{"compound": "α-cristobalite SiO2(101) with 4.9 NH2 per nm²", "system": "surface Si atom (bonded to 3 O, and to O of the adsorbate; 1.6 Å below the adsorbate-free surface's top heavy atom) beside reacted O3 (split into H2NO (with NH2 from the slab, with no bond to the surface) and O2 (on Si)), coverage 0.61 per nm²", "method": "r2SCAN+rVV10", "remark": "one of several forms of this termination; the surface is metastable, as it has a lower form; other products may be lower", "bond length Si-O [Å]": 1.61, "bond length Si-O (to the adsorbate) [Å]": 1.66}
{"compound": "rutile germanium oxide", "system": "silicon-vacancy pair (SiGe–VO), orthorhombic C_2v center, charge q = 0", "method": "DFT-r2SCAN", "bond length Si-O (the shortest at the defect) [Å]": 1.673, "net spin moment [μB]": 0}